Q: What does r2SCAN+rVV10 give for the clean Pt(111) surface after uptake of 3.7 H atoms/nm² (0.80 nm² cell) (remark: from a provisional projection; r2SCAN+rVV10's magnetism here may be an artefact)?
A: The ICOHP_avg,before of retained Pt–Pt back bonds for surface Pt that ends up bonded to 1 added H is -1.08 eV and the ⟨ICOHP⟩ of intact Pt–Pt backbonds, after modification, surface Pt with 1 added H is -0.99 eV.